The O(N)-O(i) complex in β-Si3N4 (in its lowest form at each charge) was studied in DD-r2SCAN (remark: not checked against measurements), where its relaxation volume in charge state -3 with the Fermi level at the valence band maximum equals 5.2 Å³, its relaxation volume at charge -3, Fermi level at the bottom of the conduction band equals -1.5 Å³, its gradient of formation energy against tensile biaxial strain, (001) plane, charge -3, p-type limit (E_F at VBM) equals -189 meV/%, its strain derivative of the defect formation energy for uniaxial stress along [100] (tensile strain positive), charge state -3, E_F at the VBM, minimum over defect orientations equals -136 meV/% and its upper limit over orientations of the formation energy vs. tensile strain slope, uniaxial stress along [100], charge -3, Fermi energy at the valence band edge equals 66 meV/%. the (0001) face of 4H-SiC, each outermost silicon atom capped by one OH, after exchanging 12.2 OH per square nanometer for fluorine (0.98 nm² cell) was studied in rev-vdW-DF2//r2SCAN+rVV10 (remark: a rebuilt layer, which a real surface needn't reach; on the hexagonally stacked one of this polytype's two terraces; r2SCAN+rVV10 missed its lab check on level shifts; the starting surface has a lower form), where its ΔV_vac relative to the unmodified surface, referenced to the bulk-like potential in the slab interior equals 2.48 eV. Within unimolecular rate theory on ωB97M(2)//PBE0-D3(BJ), gaseous Co(CH2CHCH2)(CO)3 (10 Pa in 100 Pa of N2) (remark: the same calculation in ωB97M-V missed its lab check on main-group rates) is found to have a log10 of the upper-bound overall first-order rate of one-step unimolecular decomposition in s⁻¹ at 100 °C of -3.8, a log10 of the upper-bound overall first-order rate of one-step unimolecular decomposition in s⁻¹ at 200 °C of 0.8, a log10 of the upper-bound overall first-order rate of one-step unimolecular decomposition in s⁻¹ at 300 °C of 3.6, a log10 of the upper-bound overall first-order rate of one-step unimolecular decomposition in s⁻¹ at 400 °C of 5.1 and a temperature for an upper-limit total one-step unimolecular decomposition rate of 0.01 s⁻¹ of 135 °C. Within r2SCAN ΔSCF on r2SCAN+rVV10 geometries, a Hf atom (bonded to 4 I, and to 2 O of the surface) of intact adsorbed HfI4 on SiO2 (amorphous, Si-CH3 coverage 4.1 nm⁻²) (coverage 0.69 per nm²) (remark: not checked against measurements; one small patch, and a learned potential made the glass; at best metastable, as a reacted form is lower; less sure for a transition metal in a compound) is found to have a ΔE_B(Hf 4f7/2) relative to Hf bound to 4 I in HfI4(g) of -1.50 eV, a Hf 4f7/2 binding-energy shift excluding final-state relaxation, relative to Hf coordinated to 4 I in gaseous HfI4 of -0.87 eV and a final-state term of ΔBE(Hf 4f7/2) vs. gas-phase HfI4 (reference Hf bonded to 4 I) of -0.63 eV. wurtzite-structure GaN with 4.17% of its cation sites occupied by B ((0001) film at +1% biaxial strain, one quasi-random Ga46B2N48 cell) was studied in r2SCAN+rVV10, where its volume/cation equals 22.40 Å³, its axial ratio equals 1.606, its average internal parameter u equals 0.3789 and its σ_∥ (mean in-plane stress, tensile positive) equals 4.4 GPa. Within HISS, hydrogen substituting for oxygen (H_O) in a-InGaZnO4 at a low density of 5.53 g/cm³ (remark: a learned potential made the glass; not checked against measurements) is found to have a σ(E_a,min) over sites for a single metal-to-metal H hop, q = +1 of 0.93 eV and a standard deviation over sites of the lowest single-hop barrier, charge +1, from H on metal to a hydroxyl of 0.28 eV. Ti in place of one Si atom 0.6 Å below the Si-terminated hexagonal MoSi2(10-11) surface was studied in rev-vdW-DF2, where its perpendicular height of titanium measured from the outermost atoms of the clean surface equals -0.24 Å, its shift of Ti from its lattice site equals 0.37 Å, its shortest Ti–Si distance equals 2.65 Å, its shortest Ti–Mo distance equals 2.75 Å, its Bader charge on Ti equals 1.08 e and its maximum relaxation distance of any host atom equals 0.09 Å. Within LAK on r2SCAN geometries, a Ga atom (neighbours O at 1.81, 1.82 and 2.00 Å; nearest metal Ga at 2.65 Å; 2.53 Å from the defect) with the most spin in its sphere at an O vacancy holding one H (charge 0; as H on metal; the missing O was bonded to 2 Ga and 2 Zn; nearest metals Zn at 1.7 Å, Ga at 2.1 Å, Zn at 2.4 Å, Ga at 2.5 Å and Ga at 3.5 Å) in a-Ga-Zn-O (cation ratio Ga:Zn = 2:1) (remark: not checked against measurements; a learned potential made the glass; the isotropic part lacks core polarization; this form is never the stable one in HSE06) is found to have an isotropic component of the ⁶⁹Ga hyperfine coupling tensor of 1628 MHz, a gallium-69 principal hyperfine value of least magnitude of 1559 MHz, a ⁶⁹Ga hyperfine coupling A_yy (intermediate-magnitude principal value) of 1567 MHz and a gallium-69 principal hyperfine parameter A of largest magnitude of 1757 MHz. the aqueous conversion of [Al(C6H8N3O2)(H2O)3]²⁺ (octahedral, singlet, ligand bound by 1 amine N, 1 carboxyl O and 1 ring N, protonated at ring N) to [Al(C6H10N3O2)(OH)2(H2O)2]²⁺ (trigonal bipyramidal, singlet, ligand bound by 1 carboxyl O, protonated at amine N and ring N ×2) (balanced by liquid water; ligand, in any protonation state: L-histidinate) was studied in ωB97M-V/SMD//B3LYP-D4 with 12 explicit outer waters and a learned potential's vibrations (remark: not checked against measurements; unsure by about 10 kJ/mol), where its standard Gibbs energy change (ΔG°, 25 °C) equals 33.0 kJ/mol. The reaction Mo(CO)6 → Mo(CO)5* + CO at a full inhibitor layer of methanesulfonic acid (bound by MeSO3H + OH* → CH3SO3* + H2O; 3.6 per nm²) on a-Al2O3 with an OH site density of 7.2 sites/nm² (1.11 nm² cell, gas at 10 Pa) was studied in transition-state theory on optB88-vdW//r2SCAN+rVV10 (remark: not checked against measurements; an unconfirmed saddle; one patch of a glass that a learned potential made; the slab has a lower form; with estimated vibrations), where its log10 of the forward rate constant from the adsorbed state (s⁻¹) at 250 °C equals -13.0. Within r2SCAN on r2SCAN+rVV10 geometries, a Cl atom (in ClMoO2; bonded to Mo) of the adsorbed product of the step MoO2Cl2 → MoO2Cl* + Cl* on clean InP(110) (coverage 0.68 per nm²) (remark: the product may have lower forms; less sure, as electrons probably drifted into a level that the hole pulls down) is found to have a net Bader charge of the core-ionized chlorine atom, core-hole charge included of 0.12 e and a ΔN_Bader of the adsorbate (core-hole state minus ground state, overestimates charge transfer) of 0.53. the reaction Pt(PF3)4(g) + SiH3N(CH3)2(g) → PtSi(s) + HN(CH3)2(g) + 4 PF3(g) + H2(g) was studied in optB88-vdW//rev-vdW-DF2 (remark: this method missed its lab check, putting depositions too far uphill), where its reaction energy (electronic) equals 0.56 eV, its Gibbs free energy of reaction at 200 °C and 1 bar partial pressure of each gas equals -2.46 eV, its Gibbs free energy of reaction at 300 °C and 1 bar partial pressure of each gas equals -3.04 eV and its Gibbs free energy of reaction at 400 °C and 1 bar partial pressure of each gas equals -3.61 eV. fluorine interstitial (F_i) in amorphous In-Zn oxide with In:Zn = 5:1 (at a site where it rests at charge -1 as a fluoride ion, with F bonded to In at 2.11 Å, In at 2.12 Å, Fermi level at the conduction band minimum, against ½F2) was studied in HSE06 (relaxed in HSE06) (remark: a learned potential made the glass; not checked against measurements; one site in one model), where its E_form, charge state -1 equals -2.93 eV. Within r2SCAN+rVV10, a freestanding ZrO2 membrane with (001) faces and 8 cation layers, derived from the polar oIII polymorph (Pca2_1) (polar axis c, bare, faces named by its polarization as cut) (remark: not checked against measurements; the film left that phase as it relaxed, and what it became depends on the search) is found to have a mean cation–anion bond length in cation layer 7 (numbered from the positively polarized face) of 2.105 Å and a mean cation–anion bond length in cation layer 8 (numbered from the positively polarized face) of 2.050 Å. Within r2SCAN, C (space group Fd-3m, #227) (in compression along [111], other stresses relaxed) is found to have an ε_trans (⊥ load, ⊥ [1-10]) at ε_axial = −0.8% of 0.0 %, an ε_trans (⊥ load, ⊥ [1-10]) at ε_axial = −2% of 0.1 %, an ε_trans (⊥ load, ⊥ [1-10]) at ε_axial = −4% of 0.2 %, an ε_trans (⊥ load, ⊥ [1-10]) at ε_axial = −6% of 0.4 %, an ε_trans (⊥ load, ⊥ [1-10]) at ε_axial = −8% of 0.5 % and an ε_trans (⊥ load, ⊥ [1-10]) at ε_axial = −10% of 0.7 %. the aqueous-phase Ge–Ge cleavage reaction of GeH(GeH3)F-GeH3 (a cluster model for Ge) with HF (3 further explicit waters, etchant at 1 mol/L, an alternative to the lowest path found, direct path with no adduct) was studied in ωB97M-V/SMD//B3LYP-D4 (remark: this method missed its lab check; ωB97M-V's barriers for Ge and SiGe are far above those from measured etch rates), where its Gibbs free energy of activation ΔG‡ at 25 °C for the greatest climb from the reactants or any previously reached minimum equals 147.7 kJ/mol.